Simulation summary

A defect pair of Ge replacing Si and Si on the N site in β-Si₃N₄ in P6₃/m (charge +3, Cs symmetry, local vibrational mode: the 3rd highest of 4, mostly of atoms other than the defect's Si, in a phonon gap) was studied in r2SCAN meta-GGA (remark: its lab check passed, but had no case like this; may lie within the host's longitudinal optical band), where its ν_harm equals 765 cm⁻¹.
The band of the C-C stretch of CH bonded to two C and Ru (the higher in wavenumber of 2 such; 2 modes per cell) at the reacting site after the step O-H* + RuCp2 → O-Ru(C5H5)* + CpH on SiO₂(101) (α-cristobalite, 4.9 single silanols/nm²) (cell area 1.6 nm²) was studied in rev-vdW-DF2 (remark: such values missed their lab check in r2SCAN+rVV10; the product may have lower forms), where its harmonic freq. (intensity-weighted avg.) equals 1341 cm⁻¹.
A defect pair of an interstitial O atom and an interstitial O atom in 4H-SiC (4H polytype, charge 0, Cs symmetry, local vibrational mode: the highest of 4) was studied in HSE06 at r²SCAN's lattice, where its ν_harm equals 1212 cm⁻¹.
Within PBEsol at r²SCAN's lattice, a defect pair of N replacing O and a Ga vacancy defect in beta-Ga₂O₃ in C2/m (charge +3, at a 4-fold site of Ga and a 3-fold site of O, C1 but nearly Cs symmetry, local vibrational mode: the highest of 3) (remark: its lab check passed, but had no case like this; the defect's name may not fit its relaxed structure) is found to have a ν_harm of 1054 cm⁻¹.